Task: estimate the r²SCAN result for tetragonal W$_2$CuAl$_4$Si (No. 115).
Answer: density 8.33 g/cm³, energy above competing phases 86 meV/atom, cohesive energy 5.00 eV/atom and states at Fermi level 0.44 per eV per atom

Task: estimate the r2SCAN, static, by perturbation theory result for triclinic Y$_2$Be$_2$(BO$_3$)$_3$(OH)·H$_2$O (No. 1).
Answer: largest static d for like polarisations 2.80 pm/V and powder-averaged static d 1.61 pm/V